At the GGA-PBEsol level, an ultrathin sheet of antimony selenide shows an ionization potential of 5.2 eV. At the MACE-MPA-0 (machine-learned potential) level, NiRh₂ (I4/mmm, no. 139) shows an enthalpy of formation of 0.0 eV per atom. At the PW91 level, NbNi₉Ga₂ (P4/mmm, no. 123) (biaxially strained by +1% in the (001) plane) (remark: doubtful: the average over energy may be far from the value at the Fermi level itself, and can even change the other way) shows a DOS near EF (about ±0.4 eV) of 0.548 states/eV per atom. According to HSE06@PBE, InGaPAs (P3m1, no. 156) (uniaxially strained by -3% along [0001], zero transverse strain) has a calculated smallest valence-to-conduction band gap at the same k-point of 0.913 eV. According to DFT-LDA, BaSrHfTiO₆ (Pmm2, no. 25) (biaxially strained by -3% in the (001) plane) has an average volume per atom of 12 Å^3/atom. At the PET-MAD-S 1.6 (machine-learned potential) level, Hf₂Mo₂CN₃ (R-3m, no. 166) shows a stiffness matrix element C44 of 153.9 GPa, an isotropic Poisson ratio (VRH) of 0.262, a longitudinal wave speed cL in a polycrystal of 6.231 km/s, a polycrystalline shear wave velocity of 3.538 km/s and a ΘD (elastic) of 523.7 K. At the DFT-LDA level, Pb₂FeNbO₆ (P4/mmm, no. 123) shows a DOS near EF (about ±0.2 eV) of 0.327 states/eV per atom, a spin polarisation near the Fermi level of -48.40 % and a maximum local spin moment of 2.801 μ_B. When PbFe0.5Nb0.5O3 (alloy, rhombohedral perovskite, R3) is measured, the ordered moment is 2.55 μB (polycrystal, for Fe, 4.2 K, neutron diffraction). At the GGA-PBE level, Ru₂Al₉ (P2₁/c, no. 14) shows a calculated band-gap energy of 0.0 eV. According to GGA-PBE, In₄PSb₃ (Pmm2, no. 25) has an average volume per atom of 34 Å^3/atom. According to GGA-PBEsol, Ni₃Cu₅ (Cm, no. 8) (biaxially strained by +1.5% in the (001) plane) has a unit-cell parameter a of 7.995 Å, a b-axis length of 3.591 Å, a lattice constant c of 6.916 Å, a ρ_calc of 9.213 g cm⁻³, a mean NN distance of 2.455 Å and a shortest bond length from Cu to its first coordination sphere of 2.459 Å. At the MACE-MPA-0 (machine-learned potential) level, NiMnP (P-62m, no. 189) shows an enthalpy of formation of -0.6 eV per atom. According to MACE-MPA-0 (machine-learned potential), a sheet of GeSSe (+1.5% biaxial strain in its plane) has a strain energy of 4.530 meV/atom and an average in-plane stress σ2D (+ tensile, − compressive) of 1.298 N/m.